{"compound": "Ta2TiPt2Se10", "space_group": "P1", "system": "neutral Se interstitial, 30-atom cell, from the pure elements", "method": "HSE06+D3(BJ)", "remark": "doubtful: it includes the strain energy of another functional's geometry", "formation energy [eV]": 1.4}
{"compound": "Al2 Cu9 Sc1", "space_group": "C2/m, monoclinic", "system": "neutral missing Cu atom (7-fold site), 36-atom supercell, elemental reference states", "method": "GGA-PBEsol", "remark": "doubtful: a label or description may not fit the structure that was computed", "formation energy [eV]": 0.4}
{"compound": "TiVAl2", "space_group": "P4/mmm", "system": "neutral Al vacancy, 36-atom cell, from the pure elements", "method": "r²SCAN+D3(BJ)", "formation energy [eV]": 3.3}
{"compound": "La1 Sb1 Te1 Y1", "space_group": "R3m, rhombohedral", "system": "neutral missing Te atom, 28-atom supercell, elemental reference states", "method": "GGA-PBEsol", "formation energy [eV]": 3.9}